Computed values

Formula, Space group, Case, Functional, Remark, "Near-Fermi-level density of states (DOS, window half-width ≈ 0.2 eV) [states/eV per atom]"
PtPd4, I4/m, "(110) surface, 4.3 Å film", DFT-r2SCAN, -, 1.776
W2Mo, No. 63, "(001) slab, 11.1 Å thick film", DFT-r2SCAN, doubtful, 0.621
Rh3CuGa4, No. 139, "(100) slab, 4.0 Å thick film", DFT-r2SCAN, -, 0.478
Ni2CuAl2, P3m1, "(11-20) surface, 7.9 Å film", DFT-r2SCAN, -, 0.522
Y2HfN3, No. 164, "(10-10) slab, 8.6 Å thick film", DFT-HSE06, -, 0.255
MgYAl4, No. 71, "(100) slab, 6.7 Å thick film", DFT-PBEsol, doubtful, 0.507
ZrWSi, Pnma, "(001) surface, 8.2 Å film", DFT-PBEsol, -, 0.687
tin monoarsenide, -, "(100) thin film, t ≈ 8 Å, outermost Sn atoms replaced with In", DFT-HSE06, doubtful, 0.263
Y6AuSe5, No. 12, "(010) slab, 18.2 Å thick film", DFT-PBEsol, -, 0.432
Pt2Cu, -, "(0001) thin film, ≈13-Å-thick layer", DFT-HSE06, doubtful, 0.611
TaAlSi, -, "(0001) thin film, ≈11-Å-thick layer", DFT-r2SCAN, -, 0.454
ScAg2Zn, No. 99, "(110) slab, 4.7 Å thick film", DFT-PBEsol, -, 0.857